Q: What does r²SCAN give for Sc6Fe2Hg [Immm, #71]?
A: The magnetic moment is 0.10 μB per atom.